First-principles data

formula, space group, system, theory, remark, result
Be3Cu, C2/m, "neutral V_Be defect (site 2 of 3), supercell of 24 atoms", LAK, -, density of states within about 0.4 eV of the Fermi energy 0.166 states/eV per atom
InGa3Al2As4N2, Cm, -, WC, -, density of states within about 0.4 eV of the Fermi energy 0.067 states/eV per atom; enthalpy of mixing ΔH_mix from the Cm end members InGa3Al2N6 and InGa3Al2As6 170.4 meV/atom
Hf2CoNiPt2Si4, Cm, -, DFT (r2SCAN), -, density of states within about 0.4 eV of the Fermi energy 0.530 states/eV per atom
TiTaC2, P4/mmm, "Hf_Ti defect, 1 of 8 replaced", DFT-PBEsol, -, density of states within about 0.4 eV of the Fermi energy 0.294 states/eV per atom
Zr3TaC4, R-3m, -, DFT-PBE, -, density of states within about 0.4 eV of the Fermi energy 0.230 states/eV per atom
CaNiZnP2, I-4m2, "neutral H_i defect, supercell of 25 atoms", DFT-PBE, -, density of states within about 0.4 eV of the Fermi energy 0.345 states/eV per atom
SrPtSi, P2_13, "La_Sr defect, 1 of 8 replaced", DFT-PBEsol, -, density of states within about 0.4 eV of the Fermi energy 0.293 states/eV per atom
Ta3Hf2C5, I4/mmm, "O substituting for C (next to 6 Ta), 10% O", DFT (r2SCAN), -, density of states within about 0.4 eV of the Fermi energy 0.306 states/eV per atom
Ta3Nb2C5, R-3m, -, DFT (LDA), -, density of states within about 0.4 eV of the Fermi energy 0.333 states/eV per atom
InBPAs, P3m1, "Sn_As defect, 1 of 9 replaced", revPBE+D3(BJ), -, density of states within about 0.4 eV of the Fermi energy 0.101 states/eV per atom
Si3C, P-4m2, "Sb_Si defect (next to 4 Si), 8.33% Sb-doped", DFT (r2SCAN), -, density of states within about 0.4 eV of the Fermi energy 0.122 states/eV per atom
fcc Pd, -, "Pt_Pd defect, 1 of 27 replaced", SCAN, doubtful, density of states within about 0.4 eV of the Fermi energy 1.516 states/eV per atom